Computed values

## a free-standing (111) film of 4 cation layers cut from brookite (Pbca) TiO2, indexed on a 9.2 × 5.4 × 5.1 Å cell, with 7 H2O taken up on each face per 74 Å² cell
r²SCAN on r²SCAN+rVV10 geometries results
remark: not checked against measurements; some molecules are loosely bound and turn easily; sensitive to the arrangement of H
unsigned vacuum potential jump ΔV_vac between opposite faces: 0.02 eV

## unsupported orthorhombic GeO2(100) film (α-PbO2 type, Pbcn, 6 cation layers), HF adsorbed on both surfaces at 1 per 25 Å² each, indexed to lattice parameters 4.3, 5.3 and 4.8 Å
r²SCAN on r²SCAN+rVV10 geometries results
remark: not checked against measurements; sensitive to the arrangement of H
unsigned vacuum potential jump ΔV_vac between opposite faces: 0.00 eV

## t-ZrO2 (001) slab in vacuum (P42/nmc, 2 cation layers), H2O adsorbed on both surfaces at 2 per 26 Å² each, indexed to lattice parameters 3.6, 3.6 and 5.2 Å
LDA on r²SCAN+rVV10 geometries results
remark: not checked against measurements; it may have no barrier to the lower form; sensitive to the arrangement of H; only metastable
unsigned vacuum potential jump ΔV_vac between opposite faces: 0.58 eV

## freestanding (111)-oriented monoclinic Hf0.5Zr0.5O2 (P21/c) thin film with a thickness of 5 cation layers, Hf and Zr ordered in alternating planes, 4 × (O → 2 F) per face per 49 Å² surface cell
LDA on r²SCAN+rVV10 geometries results
remark: not checked against measurements
unsigned vacuum potential jump ΔV_vac between opposite faces: 0.00 eV